| Crystal | Symmetry | System | Method | Remark | log₁₀ c$_{eq}$ (dissolved I atoms per host atom, T = 100 °C) | log₁₀ c$_{eq}$ (dissolved I atoms per host atom, T = 400 °C) | log₁₀ c$_{eq}$ (dissolved I atoms per host atom, T = 800 °C) |
|---|---|---|---|---|---|---|---|
| W | Im$\bar{3}$m, no. 229 | bound vacancy–iodine pair, equilibrated vacancies, P_HI = P_H$_{2}$ = 1 bar, provided no compound phase forms | r2SCAN+rVV10 on rescaled r2SCAN geometries | not checked against measurements | -74.4 | -43.6 | -29.3 |
| TiN | Fm$\bar{3}$m, no. 225 | I$_\text{i}$ defect, I on the N site with the host atom pushed off it, p(HI) = p(H$_{2}$) = 1 bar, assuming no compound formation | r2SCAN | not checked against measurements; the small cell strains the interstitial, raising its energy | -209.4 | -118.4 | -76.1 |
| Cu | Fm$\bar{3}$m, no. 225 | I$_\text{i}$ defect, I on the Cu site with the host atom pushed off it, p(HI) = p(H$_{2}$) = 1 bar, assuming no compound formation | r2SCAN+rVV10 on rescaled r2SCAN geometries | not checked against measurements; the small cell strains the interstitial, raising its energy | -91.0 | -52.2 | -34.1 |